Simulation summary

ScPa3N4 in P4/nmm; r2SCAN meta-GGA; mean atomic volume: 14.3 Å³ per atom
PbAl2S3 in P-3m1; r2SCAN meta-GGA; mean atomic volume: 23.3 Å³ per atom
Na7O(O2)(PO4) in P213; r2SCAN meta-GGA; mean atomic volume: 13.3 Å³ per atom
Hg2(HF)(OH)2F2 in P21; r2SCAN+rVV10; mean atomic volume: 11.6 Å³ per atom
Zr6Ga3Si in Amm2; r2SCAN meta-GGA; mean atomic volume: 19.6 Å³ per atom
RbMgBi in P4/nmm; r2SCAN+rVV10; mean atomic volume: 35.2 Å³ per atom
alpha-tetraselenium tetranitride; r2SCAN+rVV10; mean atomic volume: 18.1 Å³ per atom
BaTb2Se4 in Pnma; r2SCAN meta-GGA; mean atomic volume: 29.3 Å³ per atom